Computed values

ScZrZn2(110) surface (space group Fm-3m), film thickness 9.3 Å
functional: DFT (LDA)
surface energy: 1.72 J/m²

BaAgAlH6 (space group F-43m), neutral Al_i, 36-site supercell
functional: DFT-PBEsol
density of states within about 0.4 eV of the Fermi level: 0.070 states/eV per atom

MgAg2SiTe2S2 (space group C2)
functional: r2SCAN+D4
remark: doubtful: it includes the strain energy of another functional's geometry
energy of mixing from MgAg2SiTe4 and MgAg2SiS4 in the I-42m structure: 19.08 meV/atom

NaPbIrH6(110) surface (space group F-43m), film thickness 7.8 Å
functional: DFT-PBEsol
electron affinity: 2.87 eV

Sn3Br2I4 (space group P-3m1), Ag_Sn (next to 3 Br and 3 I), 1/12 substitution
functional: DFT-HSE06
remark: doubtful: it includes the strain energy of another functional's geometry
substitution energy: 1.57 eV

TiMo3(100) surface (space group Cmmm), film thickness 9.4 Å
functional: DFT-HSE06
computed band gap: 0.00 eV

PdGeS3, Au_Pd in a sheet, 1/4 substitution
functional: DFT-r2SCAN
remark: doubtful
work function: 5.13 eV

manganese(II,III) oxide (space group I41/a), neutral V_O, 28-site supercell
functional: DFT-r2SCAN
computed widest gap near the Fermi level: 0.235 eV
computed gap between filled and empty levels: 0.235 eV

NaBeSb(11-20) surface (space group P63/mmc), film thickness 8.3 Å
functional: TASK
computed smallest direct gap: 2.285 eV

MgSc3Pt2 (space group Pmc21)
functional: optB88-vdW
density of states within about 0.4 eV of the Fermi level: 0.861 states/eV per atom

PdNi2B (space group Cmcm), Cl substituting for B, 1 in 6
functional: vdW-DF-cx
density of states within about 0.4 eV of the Fermi level: 0.835 states/eV per atom

NiCu3Ru5 (space group Imm2)
functional: DFT-r2SCAN
volume: 12.6 Å³ per atom

RbKCaH4 (space group I4mm)
functional: DFT-PBEsol
mean electron mass: 0.79 electron masses

MnZn2WO6 (space group R3), Bi_Mn, 1/4 substitution
functional: PBEsol+DMFT
remark: not the ground state
largest lasting moment of a d shell in the paramagnet: 4.803 μB
largest instantaneous moment of a d shell: 4.824 μB

zinc-blende mercury telluride
functional: DFT (LDA)
reflectance at 589 nm: 38.47 %
refractive index at 589 nm: 3.089
extinction coefficient at 589 nm: 1.833
refractive index at 193 nm: 1.182
extinction coefficient at 193 nm: 2.185
lab value: refractive index = 3.7

Ag3In4Sn (space group P3m1), Pb_Sn, 1/4 substitution
functional: DFT-PBEsol
remark: doubtful
substitution energy: 0.15 eV

Hf2As (space group P31m), Pb substituting for As (site 1 of 2), 1 in 9
functional: optB88-vdW
density of states within about 0.4 eV of the Fermi level: 0.639 states/eV per atom

MoIr2(100) surface (space group Pnma), film thickness 9.5 Å
functional: DFT-PBEsol
density of states within about 0.2 eV of the Fermi level: 0.949 states/eV per atom

Al3BAs2P2 (space group Cm)
functional: DFT-r2SCAN
longitudinal speed of sound in a polycrystal: 7.233 km/s
transverse speed of sound in a polycrystal: 4.237 km/s
elastic Debye temperature: 521.3 K

CsNa2P (space group Pmmn), Rb substituting for Cs, 1 in 8
functional: r2SCAN+SOC
computed widest gap near the Fermi level: 0.722 eV
computed gap between filled and empty levels: 0.722 eV

Mo5Si3 (space group C2/c), Fe substituting for Si (next to 8 Mo and 2 Si), 1 in 12
functional: r2SCAN+rVV10
density of states within about 0.4 eV of the Fermi level: 0.633 states/eV per atom

Y4ScAu5(110) surface (space group P4/mmm), film thickness 7.4 Å
functional: DFT-r2SCAN
work function: 3.36 eV

Fe7GaAl4 (space group P-3m1)
functional: PBEsol+DMFT
computed band gap: 0.00 eV

MoAl4 (space group Cm), Zn_Al (site 1 of 7), 1/24 substitution
functional: r2SCAN+SOC
density of states within about 0.4 eV of the Fermi level: 0.377 states/eV per atom

Mg3Y3AuCu2 (space group P-62m), (10-10) surface, 6.4 Å film
functional: r2SCAN+SOC
work function: 2.98 eV

Rh4PdGa5(101) surface (space group P4/mmm), film thickness 11.6 Å
functional: DFT-r2SCAN
work function: 4.08 eV

YbPd2Si2 (space group I4/mmm), neutral V_Si, 25-site supercell
functional: revTPSS
density of states within about 0.4 eV of the Fermi level: 0.505 states/eV per atom

BaPtGa3(100) surface (space group I4mm), film thickness 6.7 Å
functional: DFT-HSE06
remark: doubtful: it includes the strain energy of another functional's geometry
surface energy: 0.83 J/m²

Mg2CdS2Se (space group Cmc21)
functional: DFT-PBEsol
energy of formation: -1.11 eV per atom

L12 PdCu3 (space group Pm-3m), Mo substituting for Pd, 1 in 8
functional: DFT-r2SCAN
lattice constant a: 3.676 Å
mean distance from the doped site to its 12 nearest neighbours: 2.595 Å
change in volume per atom: 0.348 %

HfZrCoAs(001) surface (space group P21/m), film thickness 14.0 Å
functional: DFT-HSE06
remark: doubtful: it includes the strain energy of another functional's geometry
surface energy: 1.86 J/m²

NiSnF6 (space group R-3), Pt substituting for Sn, 1 in 4
functional: DD-r2SCANH
computed widest gap near the Fermi level: 7.029 eV
computed gap between filled and empty levels: 7.029 eV
net spin moment of the cell: 8 μB
largest spin moment on one atom: 1.851 μB